At the revPBE level, Ga substituting for Si (site 1 of 8) in Pt5Pd2NiSi8 (space group Pm) (12.5% Ga) shows an electronic density of states near the Fermi level (within about 0.4 eV) of 0.253 states/eV per atom.
According to DFT (PBEsol), a scandium-for-tantalum substitution in TaMo (space group #65) (1 in 16) has an electronic density of states near the Fermi level (within about 0.4 eV) of 0.774 states/eV per atom.
According to DFT (PBEsol), a copper-for-iridium substitution (site 2 of 2) in VIr3 (space group #139) (1 in 24) has an electronic density of states near the Fermi level (within about 0.4 eV) of 0.779 states/eV per atom.
According to DFT (PBE), a neutral Sb vacancy (site 1 of 2) in In3PSb2 (space group P3m1) (24-atom cell) has an electronic density of states near the Fermi level (within about 0.4 eV) of 0.193 states/eV per atom.
According to DFT-LDA, a tin-for-aluminum substitution in IrCu6Al (space group #166) (1 in 4) has an electronic density of states near the Fermi level (within about 0.4 eV) of 0.491 states/eV per atom.
According to DFT (PBEsol), the (11-20) surface of nickeline (NiAs) (9.1 Å film) has an electronic density of states near the Fermi level (within about 0.4 eV) of 0.583 states/eV per atom.
At the DFT (r2SCAN) level, a neutral nitrogen interstitial defect in ferrite (Fe) (32-atom cell) shows an electronic density of states near the Fermi level (within about 0.4 eV) of 0.681 states/eV per atom and an electron spin polarization in an energy window around EF of -50.98 %.
At the DFT (r2SCAN) level, Fe2Ni (space group #139) shows an electronic density of states near the Fermi level (within about 0.4 eV) of 0.667 states/eV per atom, an electron spin polarization in an energy window around EF of -59.66 % and a largest atomic spin magnetic moment of 2.911 Bohr magnetons.
According to r²SCAN+rVV10, a neutral palladium antisite on the copper site (site 2 of 2) in PdCu3 (space group #123) (under -2% of biaxial strain in the (001) plane, 32-atom cell) has an electronic density of states near the Fermi level (within about 0.4 eV) of 0.338 states/eV per atom.
According to DFT (PBEsol), ordered W0.75Mo0.25Te2 (space group #6) has an electronic density of states near the Fermi level (within about 0.4 eV) of 0.318 states/eV per atom.
According to DFT (r2SCAN), a silicon-for-phosphorus substitution (4-fold site) in AlB2P2As (space group #8) (under +3% of biaxial strain in the (10-10) plane (on the ordered crystal's own axes), 1 in 8) has an electronic density of states near the Fermi level (within about 0.4 eV) of 0.160 states/eV per atom.
At the DFT-LDA level, ZrMo2N3 (space group #36) shows an electronic density of states near the Fermi level (within about 0.4 eV) of 0.317 states/eV per atom.